Pb2InTe2Br (space group Immm) was studied in HSE06, where its calculated bandgap equals 0.61 eV. GdY2Sc3O6(O2)3 (space group P1) was studied in HSE06, where its calculated bandgap equals 5.34 eV. Within r2SCAN, a neutral O monovacancy in Mg3WO6 (space group R3) (O-rich growth conditions) is found to have a defect formation enthalpy ΔHf of 6.24 eV. HfW8 (space group I4/mmm) was studied in r2SCAN, where its volumetric mass density equals 18.63 g/cm^3, its formation energy with respect to competing phases equals 48 meV atom⁻¹, its cohesive energy equals 7.80 eV atom⁻¹ and its N(EF) equals 0.33 per eV per atom. Within HSE06, Zn2TiO4 (space group R-3) is found to have a magnetic moment per atom of 0.00 μ_B/atom. Within r2SCAN, a (101)-oriented surface of Cs2PdI2Cl4 (space group I4/mmm) is found to have a surface energy per unit area of 0.11 J m-2. Within r2SCAN, BaSb2 (space group P2_1/m) is found to have a bulk modulus B0 of 31 GPa. Within PBEsol, Sc2Zr3MoN6 (space group Cmmm) is found to have a calculated bandgap of 0.00 eV. Within HSE06, Rb2Ta2MoTeO12 (space group C2) is found to have a calculated min. direct gap of 4.24 eV, a volumetric mass density of 5.73 g/cm^3 and a formation energy with respect to competing phases of 12 meV atom⁻¹. TlScSiSeS3 (space group P2_1) was studied in r2SCAN, where its volumetric mass density equals 4.43 g/cm^3, its formation energy with respect to competing phases equals 35 meV atom⁻¹ and its cohesive energy equals 4.35 eV atom⁻¹. Within r2SCAN, a (11-24)-oriented surface of LaAlWO6 (space group P-31c) is found to have a surface energy per unit area of 1.06 J m-2. GaCrO3 (space group C2/m) was studied in HSE06, where its formation enthalpy equals -2.17 eV atom⁻¹.